- Mg3Al2Si3N8 (space group P21), (001) surface: r2SCAN (remark: on (001), C nearest to Mg, H to N) r2SCAN CH4(g) dissociative chemisorption barrier 0.18 eV, dissociation barrier of adsorbed CH4 (r2SCAN) 0.47 eV, r2SCAN transition-state energy for CH4 dissociation 0.18 eV